BaSr2CrO5 (I4/mcm, no. 140) | r²SCAN+U | electron mass (in the ab plane) 5.8 m_e | electron mass (along c) 1.4 m_e
Cs2BaCd2S4 (C2/m, no. 12) | r²SCAN+rVV10 | electron mass (along b) 0.27 m_e | electron mass (at 8° from the normal to the bc plane) 0.33 m_e | electron mass (at 8° from c) 0.41 m_e
Na3ThTi2Te6 (C2/m, no. 12) | r²SCAN+rVV10 | electron mass (along b) 3.0 m_e | electron mass (at 2° from a) 3.4 m_e | electron mass (at 2° from the normal to the ab plane) 16 m_e
maricite-type sodium iron(II) phosphate | r²SCAN+U | electron mass (along b) 4.9 m_e | electron mass (along c) 25 m_e | electron mass (along a) 28 m_e
Na3Mg2NpSe6 (C2/m) | r2SCAN meta-GGA | electron mass (along a) 1.9 m_e | electron mass (along b) 3.8 m_e | electron mass (normal to the ab plane) 38 m_e
Sr2ZnBi2 (Cmc21, no. 36) | r²SCAN+rVV10 | electron mass (along b) 0.073 m_e | electron mass (along c) 0.077 m_e | electron mass (along a) 0.092 m_e
Cu2HgGeSe2S2 (Fmm2, no. 42) | r2SCAN meta-GGA | electron mass (along c) 0.090 m_e | electron mass (along b) 0.095 m_e | electron mass (along a) 0.12 m_e
InAlTeO6 (P-31c) | r2SCAN meta-GGA | electron mass (in the ab plane) 0.30 m_e | electron mass (along c) 0.33 m_e
α-PbSnF4 (P4/nmm) | r²SCAN+rVV10 | electron mass (in the ab plane) 0.49 m_e | electron mass (along c) 2.6 m_e
Ti3Pt4Bi4 (I-42m) | r2SCAN meta-GGA | electron mass (in the ab plane) 0.37 m_e | electron mass (along c) 1.1 m_e
V3O4F2 (Pmn21, no. 31) | r²SCAN+U | electron mass (along a) 4.3 m_e | electron mass (along c) 8.6 m_e | electron mass (along b) 10 m_e
PbAt2 (P63mc, no. 186) | r²SCAN+rVV10 | electron mass (in the ab plane) 0.19 m_e | electron mass (along c) 0.57 m_e
C12H28BrN (I-4) | r²SCAN+rVV10 | electron mass (in the ab plane) 0.78 m_e | electron mass (along c) 1.8 m_e
Mn2PdO6 (C2/m, no. 12) | r²SCAN+U+rVV10 | electron mass (along b) 1.1 m_e | electron mass (at 3° from the normal to the ab plane) 1.5 m_e | electron mass (at 3° from a) 8.9 m_e
cuprorivaite (calcium copper tetrasilicate) | r2SCAN meta-GGA | electron mass (in the ab plane) 39 m_e
NaCu2AcF8 (I422, no. 97) | r2SCAN meta-GGA | electron mass (in the ab plane) 45 m_e
nickel(II) niobate (Pbcn, no. 60) | r²SCAN+U | electron mass (along a) 1.8 m_e | electron mass (along b) 3.3 m_e | electron mass (along c) 3.5 m_e
K2NaLiTe2 (Ibam) | r²SCAN+rVV10 | electron mass (along b) 0.25 m_e | electron mass (along a) 0.27 m_e | electron mass (along c) 0.27 m_e
AgRhSe2 (R-3m, no. 166) | r2SCAN meta-GGA | electron mass (in the ab plane) 0.27 m_e | electron mass (along c) 0.23 m_e
Na2ScInSe4 (P2/m, no. 10) | r2SCAN meta-GGA | electron mass (along a) 0.22 m_e | electron mass (along b) 0.40 m_e | electron mass (normal to the ab plane) 1.7 m_e
Sc2Ni2BiSb (Pm, no. 6) | r2SCAN meta-GGA | electron mass (along b) 0.73 m_e | electron mass (normal to the ab plane) 0.74 m_e | electron mass (along a) 0.77 m_e
Tm2H2BrCl3 (P3m1, no. 156) | r²SCAN+rVV10 | electron mass (in the ab plane) 0.68 m_e | electron mass (along c) 7.1 m_e
C10H12Cl2N4O2Zn (P-1, no. 2) | r²SCAN+rVV10 | electron mass (at 9° from b) 35 m_e
ordered Sr3.5Ca0.5RhO6 (R32, no. 155) | r2SCAN meta-GGA | electron mass (in the ab plane) 5.7 m_e | electron mass (along c) 7.0 m_e